{"compound": "Au2 Cu2 Mg2 Sc1 Zr1", "space_group": "P4̄m2, tetragonal", "method": "PBEsol", "C33 [GPa]": 139.8, "C44 [GPa]": 54.44, "Poisson's ratio (Voigt–Reuss–Hill average)": 0.346, "longitudinal sound velocity vl (polycrystalline) [km s⁻¹]": 4.279, "polycrystalline transverse sound velocity [km s⁻¹]": 2.078, "θD from elastic constants [K]": 270.2}
{"compound": "Ta2Si3C5", "space_group": "P3m1", "method": "PBEsol", "C33 [GPa]": 400.6, "C44 [GPa]": 69.43, "Poisson's ratio (Voigt–Reuss–Hill average)": 0.282, "longitudinal sound velocity vl (polycrystalline) [km s⁻¹]": 7.056, "polycrystalline transverse sound velocity [km s⁻¹]": 3.889, "θD from elastic constants [K]": 566.8}
{"compound": "B1 Cu1 Hg2 S4", "space_group": "I4̄, tetragonal", "method": "r2SCAN", "C33 [GPa]": 96.40, "C44 [GPa]": 39.51, "Poisson's ratio (Voigt–Reuss–Hill average)": 0.336, "longitudinal sound velocity vl (polycrystalline) [km s⁻¹]": 4.306, "polycrystalline transverse sound velocity [km s⁻¹]": 2.141, "θD from elastic constants [K]": 266.8}
{"compound": "titanium tungsten niobium carbide (TiWNbC₃)", "space_group": "P3m1, trigonal", "method": "HSE06", "C33 [GPa]": 593.3, "C44 [GPa]": 249.2, "Poisson's ratio (Voigt–Reuss–Hill average)": 0.222, "longitudinal sound velocity vl (polycrystalline) [km s⁻¹]": 8.164, "polycrystalline transverse sound velocity [km s⁻¹]": 4.878, "θD from elastic constants [K]": 736.8}
{"compound": "Zr-Sc-Ru-Pd compound Zr₃Sc₃Ru₂Pd₄", "space_group": "I4/mmm, tetragonal", "method": "r2SCAN", "C33 [GPa]": 194.1, "C44 [GPa]": 51.71, "Poisson's ratio (Voigt–Reuss–Hill average)": 0.348, "longitudinal sound velocity vl (polycrystalline) [km s⁻¹]": 5.114, "polycrystalline transverse sound velocity [km s⁻¹]": 2.468, "θD from elastic constants [K]": 316.6}
{"compound": "Li-Pd-Zn compound Li₂Pd₃Zn", "space_group": "P4/mmm, tetragonal", "method": "HSE06", "C33 [GPa]": 139.5, "C44 [GPa]": 56.97, "Poisson's ratio (Voigt–Reuss–Hill average)": 0.279, "longitudinal sound velocity vl (polycrystalline) [km s⁻¹]": 4.343, "polycrystalline transverse sound velocity [km s⁻¹]": 2.405, "θD from elastic constants [K]": 335.1}
{"compound": "Cs-Rb-Cd-Bi compound CsRbCd₂Bi₂", "space_group": "P4mm, tetragonal", "method": "PBEsol", "C33 [GPa]": 22.10, "C44 [GPa]": 5.80, "Poisson's ratio (Voigt–Reuss–Hill average)": 0.277, "longitudinal sound velocity vl (polycrystalline) [km s⁻¹]": 2.135, "polycrystalline transverse sound velocity [km s⁻¹]": 1.185, "θD from elastic constants [K]": 118.5}
{"compound": "NaMg2InSe4", "space_group": "I-42m", "method": "PBEsol", "C33 [GPa]": 39.85, "C44 [GPa]": 17.23, "Poisson's ratio (Voigt–Reuss–Hill average)": 0.375, "longitudinal sound velocity vl (polycrystalline) [km s⁻¹]": 3.774, "polycrystalline transverse sound velocity [km s⁻¹]": 1.687, "θD from elastic constants [K]": 186.5}
{"compound": "CuGa3P2Te2", "space_group": "P-4m2", "method": "PBEsol", "C33 [GPa]": 103.0, "C44 [GPa]": 44.31, "Poisson's ratio (Voigt–Reuss–Hill average)": 0.280, "longitudinal sound velocity vl (polycrystalline) [km s⁻¹]": 4.706, "polycrystalline transverse sound velocity [km s⁻¹]": 2.603, "θD from elastic constants [K]": 302.5}
{"compound": "Ti-Ru compound Ti₂Ru₃", "space_group": "I4/mmm, tetragonal", "method": "PBEsol", "C33 [GPa]": 405.3, "C44 [GPa]": 97.51, "unscreened plasma energy averaged over polarisation directions [eV]": 4.320, "in-plane Drude plasma frequency [eV]": 4.754, "unscreened plasma frequency along c [eV]": 3.285, "⟨ρλ⟩ (orientational average) [10⁻¹⁶ Ω m²]": 10.42}
{"compound": "Cs2 I2 K2 O1", "space_group": "I4/mmm, tetragonal", "method": "LDA", "C33 [GPa]": 30.81, "C44 [GPa]": 0.68, "Poisson's ratio (Voigt–Reuss–Hill average)": 0.362}
{"compound": "strontium gallium nitride (SrGaN)", "space_group": "P4/nmm, tetragonal", "method": "optB88-vdW", "C33 [GPa]": 184.7, "C44 [GPa]": 29.81, "Poisson's ratio (Voigt–Reuss–Hill average)": 0.231, "longitudinal sound velocity vl (polycrystalline) [km s⁻¹]": 4.797, "polycrystalline transverse sound velocity [km s⁻¹]": 2.837, "θD from elastic constants [K]": 349.2}
{"compound": "Ge3 Pb1 Si1 Sn7", "space_group": "P3m1, trigonal", "method": "PBEsol", "C33 [GPa]": 89.63, "C44 [GPa]": 21.87, "highest Γ-point phonon frequency of the simulation cell [cm⁻¹]": 301.5, "formation energy referenced to the P3m1 phases of Sn₇Ge₃Si₂ and Sn₇Ge₃Pb₂ [meV per atom]": 5.997, "Poisson's ratio (Voigt–Reuss–Hill average)": 0.278, "longitudinal sound velocity vl (polycrystalline) [km s⁻¹]": 3.721}
{"compound": "cesium strontium thallium chloride (CsSrTlCl₆)", "space_group": "P312, trigonal", "method": "PBEsol", "C33 [GPa]": 11.19, "C44 [GPa]": 5.40, "Poisson's ratio (Voigt–Reuss–Hill average)": 0.350, "longitudinal sound velocity vl (polycrystalline) [km s⁻¹]": 2.339, "polycrystalline transverse sound velocity [km s⁻¹]": 1.125, "θD from elastic constants [K]": 113.0}
{"compound": "hafnium zirconium niobium telluride (HfZrNbTe₆)", "space_group": "P3m1, trigonal", "method": "rVV10", "C33 [GPa]": 44.45, "C44 [GPa]": 16.65, "Poisson's ratio (Voigt–Reuss–Hill average)": 0.231}
{"compound": "C1 Si1 Ta2", "space_group": "P6₃/mmc, hexagonal", "method": "PBEsol", "C33 [GPa]": 364.2, "C44 [GPa]": 215.7, "Poisson's ratio (Voigt–Reuss–Hill average)": 0.276, "longitudinal sound velocity vl (polycrystalline) [km s⁻¹]": 5.729, "polycrystalline transverse sound velocity [km s⁻¹]": 3.187, "θD from elastic constants [K]": 443.5}